Calculated properties

formula  space group  case  theory  remark  result
hydroxylated (101) face of α-cristobalite SiO2 with 4.9 OH nm⁻² present as single silanols  -  band of the Si-O stretch of O bonded to Hf and Si (mixed with the Hf-O stretch of O bonded to Hf and Si; one mode per cell) at the reacting site before the step Hf-O-H* + InMe3 → Hf-O-InMe2* + CH4 (earlier: HfCl4 binds at O-H and loses Cl as HCl, then H2O replaces the grafted group's Cl with OH, releasing HCl (three times)), A_cell = 1.6 nm²  r2SCAN+rVV10  -  avg. bond length (stretching bonds) 1.608 angstrom; Cartesian interatomic force constant along the bond 26.6 eV/Å²; weight of the assigned motion in the band 50 %
H-decorated V_O near the interface between the (001) face of monoclinic HfO2 and amorphous SiO2  -  2.0 Å from interface 1 on the amorphous SiO2 side  HSE06  one site in one model; a nearby site is lower; a lower state of another sort isn't counted; includes a wider rearrangement of the stack; not checked against measurements  binding energy of H relative to a free H atom (positive if bound), charge state 0 before and after binding 1.82 eV; binding energy (positive if bound) relative to a free H atom (Fermi level at the CBM of monoclinic HfO2) 3.86 eV
wurtzite ZnO  P63mc, No. 186  S_O–V_O, charge +1, spin 1/2, about Cs symmetry, nucleus: O with 4 Zn at 1.93 to 2.00 Å, 1.93 Å from the atom with the most spin, mean of 2 alike  HSE06  this charge is never the stable one  p-projected spin magnetization within the atom's PAW sphere 0.021 electrons
AuAl2  Fm-3m  Cd on Al's site, rich limits set by the pure elements or spontaneous vacancies, ignoring other compounds  r2SCAN  not checked against measurements  Cd impurity formation energy in the Au-rich limit, referenced to bulk Cd 0.12 eV; Cd impurity formation energy in the Al-rich limit, referenced to bulk Cd 0.85 eV
hydrogen-passivated Si(110) surface with one H per outermost Si atom  -  C atom (in C5H3F6O2; bonded to 2 C and O) of reacted hexafluoroacetylacetone (enol) (turned into C5H3F6O2 (with H from the slab, on Si)), θ = 0.80 nm⁻²  r2SCAN ΔSCF on r2SCAN+rVV10 geometries  not checked against measurements; other products may be lower; less sure, as electrons probably drifted into a level that the hole pulls down  ΔEB(C 1s) vs. C bonded to O and 2 C in Hhfac(g) (heavy-neighbor distances 1.31, 1.36 and 1.52 Å) -2.52 eV; final-state (screening) part of the C 1s shift (relative to C bonded to O and 2 C in gaseous Hhfac, 1.31, 1.36 and 1.52 Å from its heavy neighbours) -1.25 eV
SiF3I adsorbed on Si-terminated ZrSi2(021) (axes c < a < b)  -  -  rev-vdW-DF2  -  zero-point energy change on adsorption (ΔZPE) 0.01 eV; net charge of the adsorbed species by Bader analysis -0.09 e; ΔΦ upon adsorption (1 adsorbate per 0.92 nm²) -0.05 eV; highest-frequency harmonic mode of the adsorbate 938 1/cm
TiHCl3 + BH3 → TiH2Cl2 + BH2Cl (gas-phase ligand exchange)  -  -  collision-limit rate theory on ωB97M-V//ωB97X-D3(BJ)  not checked against measurements; no saddle was found, and the real rate may be far lower; the pair may be trapped as a complex  log10 of an upper bound on the high-pressure-limit rate coefficient in cm³ molecule⁻¹ s⁻¹ at 100 °C -20.9; log10 of an upper bound on the high-pressure-limit rate coefficient in cm³ molecule⁻¹ s⁻¹ at 200 °C -18.2; log10 of an upper bound on the high-pressure-limit rate coefficient in cm³ molecule⁻¹ s⁻¹ at 300 °C -16.4; log10 of an upper bound on the high-pressure-limit rate coefficient in cm³ molecule⁻¹ s⁻¹ at 400 °C -15.1
amorphous indium gallium zinc oxide with an atomic ratio of In:Ga:Zn = 2:1:1  -  In atom (neighbours O at 2.06, 2.11, 2.14 and 2.24 Å; H at 1.81 Å; nearest metal Ga at 3.05 Å; 1.81 Å from the defect) at an O vacancy holding one H (charge +1; as H on metal; the missing O was bonded to 3 In; nearest metals In at 1.9 Å, In at 2.1 Å, In at 2.3 Å, In at 3.1 Å and Ga at 3.3 Å)  HSE06 on r2SCAN geometries  such values missed their lab check, which had only other elements; a learned potential made the glass  ¹¹⁵In quadrupolar coupling constant C_Q 383 MHz; η (EFG) 0.49
gaseous ZrF3(OH)  -  name: trifluoro(hydroxo)zirconium  binary-encounter-Bethe (BEB) theory on G0W0 levels//ωB97X-D3(BJ)  not checked against measurements  total electron impact ionisation cross-section at 200 eV 8.43 Å²; total electron impact ionisation cross-section at 500 eV 5.50 Å²; total electron impact ionisation cross-section at 1000 eV 3.48 Å²
Ni  Fm-3m, No. 225  unsupported 1.21-nm-thick nanosheet with (100) faces, made, number of atomic layers N = 7  PBEsol  -  electronic density of states at the Fermi energy, N(EF) 1.64 states/(eV atom)
defect-free single crystal of face-centered cubic Cu  -  tension normal to (321) at 0 K, lateral lattice fixed, no shear, smallest cell so no slip is possible, tensile stress positive  RPBE  -  normal component of stress at 18% extension 16.0 GPa; normal component of stress at 21% extension 16.5 GPa; normal component of stress at 24% extension 16.8 GPa; normal component of stress at 27% extension 17.0 GPa; normal component of stress at 27.75% extension 17.0 GPa; normal component of stress at 28.5% extension 16.9 GPa
the gas-phase abstraction Mo(PhEt)2 + OH → Mo(cyclo[C(CH2CH2)CHCHCHCHCH])(PhEt) + H2O  -  PhEt: ethylbenzene  r2SCAN-D4 on a saddle from the learned potential OrbMol-v2  not checked against measurements; DFT didn't confirm this saddle  electronic energy of the doublet transition state relative to the separated reactants -53.4 kJ/mol
pristine Nb(110)  -  ordered monolayer of the thiol C12H26S (R-SH → RS* + ½ H2, R = dodecyl), 3.72 molecules/nm², 2 per cell  r2SCAN+rVV10 on rev-vdW-DF2 geometries  not checked against measurements  energy of reaction per attached molecule starting from the unfunctionalised substrate and the gas (negative if downhill) -3.90 eV; φ (uncoated substrate) 4.68 eV
the reaction HCOOH* → HCOO* + H* on Ru(0001) precovered with 2.0 CH2CHCHCH2 per nm²  -  1.02 nm² cell  r2SCAN+rVV10//rev-vdW-DF2  the same calculation in rev-vdW-DF2 missed its lab check on clean surfaces' barriers; any barrier to entering the layer is left out  transition-state level on the energy profile, with the gas-phase reactant as zero -0.87 eV
rock salt Al0.75Sc0.25N with As on 2.08% of the anion sites  -  stress-free, one quasi-random Al36Sc12N47As cell  r2SCAN+rVV10  this method missed its lab check  energy relative to the wurtzite phase 226.1 meV per formula unit
WN  Pm-3m, No. 221  Re_W, element-rich limits at μi = μi(pure element) or where a vacancy formation energy reaches zero, other compounds neglected  RPBE on r2SCAN geometries  not checked against measurements  Re impurity formation energy in the W-rich limit, referenced to bulk Re 0.72 eV; Re impurity formation energy in the N-rich limit, referenced to bulk Re 0.25 eV